First-principles data

Calculations on the Ag$_{\mathrm{i}}$ defect in Nb$_{4}$N$_{3}$ (I4/mmm) with RPBE on r2SCAN geometries (remark: not checked against measurements) yield a solution energy of Ag relative to bulk Ag of 5.78 eV.
With rev-vdW-DF2, we obtain for the band of the bend of OH bonded to Ga and In (mixed with the bend of OH bonded to Ga; the lower in wavenumber of 2 such; one mode per cell) at the reacting site after the step O-AlCl2* + H2O → O-AlCl(OH)* + HCl (earlier: AlCl3 monomer binds at O-H and loses Cl as HCl) on a-InGaZnO$_{4}$ (6.9 OH/nm²) (1.2 nm² cell) (remark: not checked against measurements; one small patch, and a learned potential made the glass; the product may have lower forms) an IR intensity per cell with the field normal to the surface of 0.2 km/mol.
With HSE06 on r2SCAN geometries, we obtain for the recoil ejection of H from the surface of initially bare Si(100), with buckled dimers (p(2×2)), then modified (added HBr: 0.8 per nm²) (kick along the outward normal to the H atom, which has 1 H-Si bond to the surface and lies 0.63 Å below the highest atom, 1.18 nm² cell at 0 K) (remark: the same calculation in r2SCAN missed its lab check on differences between elements' cohesive energies) a vertical dissociation energy for removing a neutral hydrogen atom at fixed geometry of 3.48 eV.
With RPBE, we obtain for a single Mn adatom at an A step (with a square microfacet) of Hf(0001) (remark: the same calculation in r2SCAN+rVV10 missed its lab check on barriers; the program warned about an electronic state; functionals disagree on its spin; the slab's magnetism may be an artefact) a diffusion barrier for hopping along the lower step edge of 0.424 eV, an E$_{hop}$ for descent over the step (from the upper edge) of 0.897 eV and an Ehrlich–Schwöbel barrier via hopping (saddle-point energy at the step minus that on the terrace) of 0.861 eV.